Simulation summary

Ca3Ag4Ga4 [Immm, No. 71]
functional: r2SCAN
unscreened Drude ħω_p: 5.20 eV
minimum Drude plasma frequency over polarization directions: 4.51 eV
ħω of the lowest plasmon: 11.37 eV
quasi-static Q_LSPR (−ε1/ε2) at 633 nm: 1.1
total solar absorptance of an opaque surface: 29 %
T_vis of a 10 nm film: 42 %

NbPd2Au2 [C2/m, No. 12]
functional: r2SCAN
main component Vzz of the EFG tensor at Nb: -4.02 ×10²¹ V/m²
asymmetry parameter of the electric field gradient at Nb: 0.73
unsigned quadrupole coupling constant (QCC) of Nb: 31.1 MHz
frequency of the uppermost Nb NQR line: 4.95 MHz
main component Vzz of the EFG tensor at Pd: -4.26 ×10²¹ V/m²
asymmetry parameter of the electric field gradient at Pd: 0.30

Rh(SO4)F [P-1]
functional: r²SCAN shifted to the HSE06 gap
n∞: 2.00
ε∞: 3.99
refractive index n (λ = 589 nm): 2.08
long-wavelength Δn: 0.082
double refraction for 589 nm light: 0.105
reciprocal dispersive power: 15

tetragonal KCuF3 [I4/mcm, No. 140]
functional: r2SCAN
splitting between the top valence band and the next same-spin band: 0.00 eV